Calculated properties

When V_O + Se near the interface of a-SiO$_2$ on a-InGaZnO$_4$ (in the amorphous InGaZnO$_4$, 1.3 Å away from interface 1) is calculated with DFT-HSE06 (remark: one site in one model; a lower structure may be missing; includes a wider rearrangement of the stack; not checked against measurements), the binding energy E$_b$ referenced to an isolated Se atom, positive for a bound state, with the defect charge unchanged at +2 is 1.49 eV and the E$_{bind}$ of Se (isolated-atom reference, positive = stable against loss of the atom), E$_F$ at the amorphous InGaZnO$_4$ CBM is 2.65 eV.